Q: What does WC give for ordered Hf₀.₅Zr₀.₅O₂ (#115) (+1.6% [110] uniaxial strain, lateral dimensions fixed) (remark: doubtful)?
A: The harmonic average of the effective mass of holes over crystal directions is 1.553 m0.

Task: estimate the LDA result for Al₂LaO₆Y (#155).
Answer: harmonic average of the effective mass of holes over crystal directions 0.982 m0

Task: estimate the revPBE result for Na₂O₄SiZn (#7) (+2.4% biaxial strain parallel to (001), zero out-of-plane strain) (remark: doubtful).
Answer: harmonic average of the effective mass of holes over crystal directions 5.438 m0

Task: estimate the r2SCAN result for a sheet of Hf2TeSeS2 (+1% biaxial strain in its plane).
Answer: harmonic average of the effective mass of holes over crystal directions 0.245 m0, energy relative to the unstrained structure 2.067 meV per atom and average in-plane stress (tensile positive) 0.861 N/m

Q: What does PBEsol give for AlO₆Sc₃ (#8)?
A: The harmonic average of the effective mass of holes over crystal directions is 2.281 m0.

Task: estimate the PBEsol result for ordered Mg₀.₂Zn₀.₈S (#160) (+3% biaxial strain parallel to (0001), zero out-of-plane strain).
Answer: harmonic average of the effective mass of holes over crystal directions 0.459 m0, energy relative to the unstrained structure 17.30 meV per atom and average in-plane stress (tensile positive) 4.570 GPa

Q: What does AM05 give for CsPbI3 (I4/mcm) (+3.6% uniaxial strain along [100], other dimensions held)?
A: The harmonic average of the effective mass of holes over crystal directions is 0.227 m0, the energy relative to the unstrained structure is 3.741 meV per atom and the uniaxial normal stress (compression negative) is 0.656 GPa.

Task: estimate the BLYP result for Mg₂O₃Zn (#164) (+2% (0001) biaxial strain) (remark: doubtful).
Answer: harmonic average of the effective mass of holes over crystal directions 2.496 m0